Simulation summary

[HSE06] 4H-SiC [P63mc], C on Si's site next to vanadium (V, which isn't a vacancy) on Si's site, 4H polytype, charge 0, spin 1/2, on the quasi-cubic site of Si and the quasi-cubic site of Si, about C1 symmetry, nucleus: C with 1 C at 1.62 Å, 2 Si at 1.93 to 1.94 Å and 1 V at 1.99 Å, 1.99 Å from the atom with the most spin: ¹³C hyperfine A-tensor eigenvalue closest to zero = -19.6 MHz, ¹³C hyperfine principal value A2 (intermediate in magnitude) = -22.3 MHz, largest-magnitude principal value of the ¹³C hyperfine tensor = -25.5 MHz, core spin-polarisation contribution to the ¹³C Fermi contact term = 5.81 MHz
[HSE06] diamond (carbon), substitutional gallium dopant, charge 0, spin 1/2, about C3v symmetry, nucleus: C with 4 C at 1.53 to 1.55 Å, 2.34 Å from the atom with the most spin, mean of 3 alike: ¹³C hyperfine A-tensor eigenvalue closest to zero = 14.5 MHz, ¹³C hyperfine principal value A2 (intermediate in magnitude) = 14.8 MHz, largest-magnitude principal value of the ¹³C hyperfine tensor = 32.7 MHz, core spin-polarisation contribution to the ¹³C Fermi contact term = -6.16 MHz